Calculated properties

Sc4BiAsTe2 in P2/m / r2SCAN meta-GGA / interband imaginary permittivity ε″ at 0.5 eV 7.0 / interband imaginary permittivity ε″ at 0.75 eV 7.1 / interband imaginary permittivity ε″ at 1 eV 10 / interband imaginary permittivity ε″ at 1.25 eV 9.2 / interband imaginary permittivity ε″ at 1.5 eV 9.8 / interband imaginary permittivity ε″ at 2 eV 9.1